compound & symmetry & system & method & remark & result \\
\hline
diamond-cubic Ge & Fd-3m & Co on Ge's site, at the measured lattice, charge -1, spin 1, about C3v symmetry & PBEsol on HSE06 geometries & a mean over unlike nuclei or directions; sensitive to the k-mesh & total spin population on the Co atoms 1.37 electrons; total spin population on the Ge atoms 0.63 electrons \\
zircon-type HfSiO₄ & - & Co_{Hf}, charge -2, spin 3/2, about Cs symmetry & DFT-HSE06 & - & total spin population on the Co atoms 2.81 electrons; total spin population on the Hf atoms 0.00 electrons; total spin population on the O atoms 0.18 electrons; total spin population on the Si atoms 0.01 electrons \\
anatase TiO₂ & - & Co_{Ti}, charge 0, spin 1/2, about C2v symmetry & r2SCAN on HSE06 geometries & a lower, rearranged state exists & total spin population on the Co atoms 0.80 electrons; total spin population on the O atoms 0.20 electrons; total spin population on the Ti atoms 0.00 electrons \\